{"compound": "W substituted for Si at the (011) twin boundary in TiSi2 (C54 structure)", "system": "0.88 solute atoms per nm², with a the shortest axis and c the longest", "method": "r2SCAN", "nearest-neighbour W–Si spacing (minimum) [Å]": 2.45, "nearest-neighbour W–Ti spacing (minimum) [Å]": 2.57, "QTAIM (Bader) atomic charge of the W solute [e]": -0.27, "expansion normal to the boundary relative to the clean boundary [Å]": 0.04}